DFT results

With r2SCAN meta-GGA, we obtain for a neutral I vacancy in Mo3S3I (R-3) (28-atom cell, from the pure elements) a ΔEf of 2.7 eV.